DFT results

compound  space group  lab value  theory  remark  E_form [eV atom⁻¹]
Co4MoHf  F-43m  -  DFT-PBEsol  -  -0.2
SnCoMn2  F-43m  -  TM  -  0.0
InCu4La  Cmmm  -  DFT-PBEsol  -  -0.2
Ga3InAs2Sb2  Pm  -  DFT (r2SCAN)  -  -0.3
GaLi2BS4  I-4  -  PET-OMat-S (machine-learned potential)  -  -0.9
Cu2MnSiSe2Te2  Fmm2  -  hybrid DFT (HSE06)  -  -0.5
Heusler InAu2Y  Fm-3m  -  DFT (r2SCAN)  -  -0.8
AuCs3I2  I4/mmm  -  PET-MAD-S 1.6+D3(BJ) (machine-learned potential)  -  -1.4
NaHS  C2  NaHS (R-3m): formation enthalpy -56.3 kcal/mol, or -0.814 eV/atom  DFT-PBEsol  -  -0.7
Li5H4F  R-3m  -  DFT (r2SCAN)  -  -1.0
Cu4PtAl5  P4/mmm  -  rSCAN  doubtful: it includes the strain energy of another functional's geometry  -0.3
Sr2GeAl7  P-4m2  -  DFT (r2SCAN)  -  -0.3
ZnTi3C2 MAX phase  -  -  hybrid DFT (HSE06)  -  -0.8
InAuZr  P-6m2  -  DFT-PBEsol  doubtful: the cell's symmetry or starting geometry may have kept it from a lower structure  -0.5
Sn2HfSiO8  I-4m2  -  AM05  doubtful: it includes the strain energy of another functional's geometry  -2.1
MoNAs  Cmc2_1  -  PET-MAD-S 1.6 (machine-learned potential)  -  -0.1